First-principles data

crystal; symmetry; system; method; remark; result
Ta6Nb; -; (100) film, about 10 Å thick ({210} on the underlying cubic axes); r2SCAN+D3(BJ)-ATM; -; electronic density of states near the Fermi level (within about 0.2 eV) 1.222 states/eV per atom
TiIn intermetallic; #51; (110) surface, 10.2-Å-thick slab; r2SCAN; -; electronic density of states near the Fermi level (within about 0.2 eV) 0.914 states/eV per atom
Fe2Co; I4/mmm; -; PBEsol; -; "electronic density of states near the Fermi level (within about 0.2 eV) 0.571 states/eV per atom; average band velocity magnitude at EF 4.333 10⁵ m/s; DOS spin polarization near EF -41.04 %; maximum atom-resolved spin moment 2.618 μB"
Ti2MoAl3 intermetallic; #65; (100) surface, 4.1-Å-thick slab; r2SCAN; -; electronic density of states near the Fermi level (within about 0.2 eV) 0.898 states/eV per atom
Co3Ag2Cu2 intermetallic; #107; (100) surface, 6.6-Å-thick slab; r2SCAN; -; "electronic density of states near the Fermi level (within about 0.2 eV) 0.667 states/eV per atom; DOS spin polarization near EF -60.68 %; maximum atom-resolved spin moment 2.087 μB"
AgCu7; -; (100) film, about 7 Å thick; N12-SX; -; electronic density of states near the Fermi level (within about 0.2 eV) 0.287 states/eV per atom
Ti5Ni3 intermetallic; #123; (110) surface, 10.5-Å-thick slab; LDA; -; electronic density of states near the Fermi level (within about 0.2 eV) 1.287 states/eV per atom
TiMoAl4; -; (001) film, about 12 Å thick ({001} on the underlying tetragonal axes), with Nb for the outermost Ti; HSE06; -; electronic density of states near the Fermi level (within about 0.2 eV) 0.427 states/eV per atom
Sc4O5 (scandium oxide); #87; (001) surface, 8.6-Å-thick slab; BEEF-vdW; -; electronic density of states near the Fermi level (within about 0.2 eV) 0.364 states/eV per atom
HfRhCuZn intermetallic; #216; -; r2SCAN+SOC; -; "electronic density of states near the Fermi level (within about 0.2 eV) 0.605 states/eV per atom; average band velocity magnitude at EF 4.844 10⁵ m/s"
La2GaAl2Ge (lanthanum gallium aluminum germanide); #187; (11-20) surface, 8.6-Å-thick slab; r2SCAN+SOC; -; electronic density of states near the Fermi level (within about 0.2 eV) 0.683 states/eV per atom
Sc4GeS3; #139; (100) surface, 7.8-Å-thick slab; HSE06; doubtful; electronic density of states near the Fermi level (within about 0.2 eV) 0.273 states/eV per atom